clean (111) surface of copper, surface Cu atom (bonded to 9 Cu, and to Al of the adsorbate; level with the adsorbate-free surface's top heavy atom; one of 2 alike) beside the adsorbed product of the step AlMe2(OiPr) → AlMe(OiPr)* + Me*, coverage 1.14 per nm² by r2SCAN on r2SCAN+rVV10 geometries (remark: the product may have lower forms) -> ground-state Bader charge of Cu -0.35 e, atoms-in-molecules (AIM) charge on Cu with the core vacancy present and its charge counted 0.16 e, highest minus lowest initial-state Cu 2p3/2 core-level shift (CLS) among like atoms 0.05 eV
Ni2Si (dinickel silicide) (space group Pnma), migration of the copper interstitial, axes b < a < c by r2SCAN -> net atomic charge of Cu from Bader analysis, lowest-energy state -0.07 e, μ(Cu) in the lowest-energy state 0 μB, defect-induced volume change upon relaxation, lowest-energy state 17.8 Å3, shortest Cu–Ni interatomic distance in the most stable configuration 2.14 Å, shortest Cu–Si interatomic distance in the most stable configuration 2.33 Å
Pd2Si (dipalladium silicide) (space group P-62m), vacancy-mediated copper diffusion, on Pd's site, paired with a vacancy of Pd by r2SCAN -> net atomic charge of Cu from Bader analysis, lowest-energy state 0.08 e, μ(Cu) in the lowest-energy state 0 μB, defect-induced volume change upon relaxation, lowest-energy state -5.1 Å3, shortest Cu–Si interatomic distance in the most stable configuration 2.42 Å, shortest Cu–Pd interatomic distance in the most stable configuration 2.70 Å
CdSe (cadmium(II) selenide) (space group P6_3mc), Cu substituting for Cd at the I2 intrinsic stacking fault on (0001), charge -1 by r2SCAN (VASP) -> Bader charge of Cu at the site nearest the fault plane 0.4 e, distance from Cu on the site closest to the fault plane to its nearest Se neighbor 2.443 Å, off-center displacement of Cu at the site closest to the fault plane 0.02 Å, Bader charge of Cu far from the fault 0.4 e, distance from Cu to its nearest Se neighbor in the bulk-like region far from the fault 2.443 Å, off-center displacement of Cu far from the fault 0.02 Å